Simulation summary

Ir (space group Fm-3m), kink in the B step (close-packed, with a triangular microfacet) on the (111) surface, unreconstructed, from the vicinal (13 15 7) surface with kinks 9.5 Å apart and terraces 7.8 Å wide, for the Ir atom with 6 neighbours within 3.25 Å by DFT-PBEsol => displacement u⊥ from the bulk lattice site (normal to the vicinal plane, positive outwards) -0.17 angstrom, average bond length change relative to bulk -3.3 %, centre of gravity of the occupied d states referenced to the Fermi energy -2.76 eV